Computed values

Calculations on the reaction CF3COOH → O2CCF3* + H* on clean Ru(0001) (slab cell with a surface area of 1.01 nm²) with RPBE//r²SCAN+rVV10 (remark: not checked against measurements) yield a reaction energy (from the separated reactants to the adsorbed products, with the surface annealed) of -1.01 eV.